Formula, Symmetry, System, Method, Remark, Result
Ge2SiN4, P2_1/m, "(010)-oriented surface, 7.6 Å slab", PW91, -, theoretical electronic band gap 0.97 eV
HfTa2Nb2C5, Cm, "(010)-oriented surface, 8.9 Å slab", PET-OMAD-S (machine-learned potential), -, surface energy 1.61 J/m²
Zn3SSeTe, P3m1, "(11-20) surface, 4.1 Å film", GGA-PBE, -, theoretical electronic band gap 2.53 eV
TiPdSi2, Pmc2_1, -, WC, -, DOS within ~0.2 eV of EF 0.429 states/eV per atom
cobalt metal, -, "slab model of the (0001) surface, roughly 8 angstroms thick", GGA-PBEsol, -, vacuum work function 5.09 eV
Ga2AlAs3, P1, "neutral Ga vacancy (site 4 of 4), 24-atom cell, from the pure elements", PBE+D3, doubtful: it includes the strain energy of another functional's geometry, formation energy 3.13 eV
CdZnTe2, P3m1, "indium-for-cadmium substitution (site 3 of 3), 1/9 substitution", LDA, doubtful: it includes the strain energy of another functional's geometry, substitution energy 1.02 eV
Ta7Nb, Im-3m, "neutral niobium vacancy defect, 32-atom supercell, Ta-rich conditions", MACE-MPA-0 (machine-learned potential), -, formation energy 3.04 eV